{"compound": "β-Si3N4(0001) termination carrying 6.0 NH2 + 6.0 NH per nm²", "system": "Cl atom (in Cl4H5HfN3Ta; bonded to Ta; Cl-Ta 2.40 Å) of the adsorbed product of the step Hf-N-H* + TaCl5 → Hf-N-TaCl4* + HCl (earlier: HfCl4 binds at N-H and loses Cl as HCl, then NH3 replaces the grafted group's Cl with NH2, releasing HCl (three times)), coverage 0.67 per nm²", "method": "r2SCAN ΔSCF on r2SCAN+rVV10 geometries", "remark": "its lab check passed, but had no case like this; the product may have lower forms", "Cl 2p3/2 XPS binding energy referred to the vacuum level of the surface before adsorption and calibrated to a single measured peak [eV]": 201.25}
{"compound": "Br-substituted a-HfO2 (initially bare, 2.5 O nm⁻² replaced, 2 Br for each)", "system": "1.20 nm² cell", "method": "r2SCAN+rVV10", "remark": "a rebuilt layer, which a real surface needn't reach; from a provisional projection; one patch of a glass that a learned potential made", "average Hf-O back-bond ICOHP before surface modification (bonds that stay intact, surface Hf that receives 1 added Br) [eV]": -4.74, "mean ICOHP of the intact Hf–O back bonds after modification, for surface Hf bonded to 1 added Br [eV]": -4.82}
{"compound": "the gas-phase dissociative electron attachment e⁻ + APTES → CH3CH2OSi(O)(OCH2CH3)CH2CH2CH2NH2⁻ + C2H5", "system": "parent molecule: (3-aminopropyl)triethoxysilane", "method": "B2GP-PLYP-D3(BJ)//ωB97X-D3(BJ)", "remark": "not checked against measurements", "thermochemical onset at 0 K [eV]": 0.39}
{"compound": "hydroxylated bixbyite In2O3(111) with 3.4 bridging OH/nm²", "system": "reaction O-H* + O-ZnEt* → (O)2Zn* + C2H6 (later ligand exchange; following O-H* + ZnEt2 → O-ZnEt* + C2H6; the grafted Zn is bonded to one O and one OH of the surface), 1.78 nm² cell", "method": "ωB97M-V//r2SCAN+rVV10", "remark": "not checked against measurements", "reaction energy to separated products at the most favorable site found [eV]": 1.34}
{"compound": "zirconium (Zr)", "space_group": "P6_3/mmc, no. 194", "system": "Si diffusing interstitially", "method": "r2SCAN", "remark": "this method missed its lab check", "highest saddle-point energy relative to the substitutional solute [eV]": 1.79}
{"compound": "gas-phase reaction BH2(nPr) → BH2 + nPr", "method": "PBE0-D3(BJ)", "remark": "not checked against measurements", "bond-breaking enthalpy at 298 K [kJ mol⁻¹]": 419.7, "ΔS(298 K, 1 bar) for the reaction [J/(mol K)]": 167}
{"compound": "hafnium zirconate (HfZrO4)", "space_group": "Pc, no. 7", "system": "complex of the H interstitial and the H interstitial, polar orthorhombic phase, Hf and Zr in alternate (001) planes, charge -1, spin 1/2, about C1 symmetry, nucleus: O with 2 Zr at 2.05 to 2.18 Å, 1 Hf at 2.10 Å and 1 H at 2.25 Å, 2.18 Å from the atom with the most spin", "method": "r2SCAN on HSE06 geometries", "remark": "this charge is never the stable one", "nuclear quadrupole coupling constant of ¹⁷O [MHz]": 1.51, "net spin within the atom's Voronoi cell [electrons]": 0.034}
{"compound": "bare C54-TiSi2(001) slab", "system": "reaction C5H13O2Si* → C3H7* + C2H6O2Si* at a full inhibitor layer of trimethoxy(propyl)silane (bound by Si(nPr)(OMe)3 → SiC5H13O2* + CH3O*; 1.3 per nm²), 1.57 nm² cell", "method": "transition-state theory on r2SCAN+rVV10", "remark": "this method missed its lab check on layers' densities and losses; the slab has a lower form", "Arrhenius E_a,fwd at 250 °C [eV]": 1.86, "log10 of the forward pre-exponential factor (in s⁻¹) at 250 °C": 13.2, "base-10 logarithm of the forward rate constant in s⁻¹ at 250 °C": -4.7, "log10(r_fwd / s⁻¹) per site at 250 °C, reverse reaction neglected": -4.7}
{"compound": "initially bare Si0.5Ge0.5(100), with buckled dimers (p(2×2)), after adsorbing 6.5 HCl per nm²", "system": "removal of one surface atom as SiCl3(g), 1.23 nm² cell", "method": "HSE06//r2SCAN+rVV10", "remark": "not checked against measurements; a rebuilt layer, which a real surface needn't reach; an upper bound; one random arrangement of the alloy", "energy of removal at the most favourable site found, using surface ligands where any are needed [eV]": 2.45}
{"compound": "Si(110) with one chemisorbed hydrogen atom on every atop site", "system": "recoil ejection of SiH from the surface, kick 50° from the outward normal at a random open azimuth to the group SiH as a whole, which has 3 Si-Si bonds to the surface and whose Si lies 1.22 Å below the highest atom, 1.25 nm² cell at 0 K, one trajectory after a recoil of 12.64 eV", "method": "r2SCAN molecular dynamics", "SiH center-of-mass kinetic energy along the surface normal at 8.91 fs [eV]": 4.57, "SiH center-of-mass kinetic energy along the surface normal at 18.6 fs [eV]": 3.91, "SiH center-of-mass kinetic energy along the surface normal at 28.6 fs [eV]": 3.01, "SiH center-of-mass kinetic energy along the surface normal at 40.76 fs [eV]": 2.29, "SiH center-of-mass kinetic energy along the surface normal at 54.9 fs [eV]": 1.70, "SiH center-of-mass kinetic energy along the surface normal at 70.25 fs [eV]": 1.22}
{"compound": "a-Al2O3 with F coverage of 7.2 nm⁻²", "system": "C atom (bonded to 2 H, C and S) of intact adsorbed EtSH, coverage 0.90 per nm²", "method": "PBEsol ΔSCF on r2SCAN+rVV10 geometries", "remark": "not checked against measurements; one small patch, and a learned potential made the glass; the surface is metastable, as it has a lower form; a bond of the surface opens", "core-level C 1s binding-energy shift (relative to C bonded to 2 H, C and S in gaseous EtSH) [eV]": 0.61}
{"compound": "Re(0001) with 8.6×10¹⁴ F/cm² on its terrace", "system": "etch step *ReF5 + *F → ReF6(g) (the Re is an adatom, and takes F from the terrace), 1.05 nm² cell", "method": "rev-vdW-DF2//r2SCAN+rVV10", "remark": "not checked against measurements; the open-shell product is less sure", "ΔE_r for forming the separated products [eV]": 2.36, "energy to desorb the gaseous product [eV]": 1.12, "product desorption energy from the most stable adsorption geometry found [eV]": 1.09}
{"compound": "tetragonal P42/nmc Hf0.5Zr0.5O2 with Sr substituting 3.12% of the cation sites and charge-compensating vacancies on 1.56% of the O sites", "system": "stress-free, one quasi-random Zr16Hf15SrO63 cell", "method": "PBEsol", "remark": "not checked against measurements; the tetragonal cell is distorted, and is tetragonal only on average", "min(a_pc, b_pc, c_pc) [Å]": 5.090, "intermediate pseudocubic lattice parameter [Å]": 5.093, "longest pseudocubic lattice constant [Å]": 5.180}
{"compound": "bare NiAl(110) surface", "system": "HfCl4 adsorbed on a full inhibitor layer of aniline (bound by aniline → C6H6N* + ½ H2; 4.3 per nm²), 0.92 nm² cell, gas at 10 Pa", "method": "transition-state theory on rev-vdW-DF2//r2SCAN+rVV10", "remark": "not checked against measurements; with estimated vibrations", "log10(θ) at adsorption-desorption equilibrium for the intact molecule, 250 °C, reactions ignored": -10.5}
{"compound": "gas-phase dissociation MoCp(NH2) → Mo(NH2) + Cp", "method": "CCSD(T)//ωB97X-D3(BJ)", "remark": "not checked against measurements; a structure keeps a stray imaginary mode", "BDE at 0 K [eV]": 4.05}
{"compound": "amorphous In-Ga-Zn-O (In:Ga:Zn = 3:1:1)", "system": "O atom (bonded to 2 In and 2 Zn; 3.61 Å from the defect) at an O vacancy holding two H (charge +2; as one H on metal and a hydroxyl; the missing O was bonded to 1 In and 3 Zn; nearest metals In at 2.0 Å, Zn at 2.1 Å, Zn at 2.3 Å, Zn at 2.8 Å and Zn at 3.1 Å)", "method": "r2SCAN", "remark": "not checked against measurements; a learned potential made the glass; without the cell's charged background, about 0.2 eV higher per unit of positive charge; with the core hole its sign may differ", "initial-state contribution to the O 1s binding energy shift from the average over O atoms in the defect-free film [eV]": 0.22, "O 1s BE shift (initial state only, same atom, defective minus pristine) [eV]": 0.20}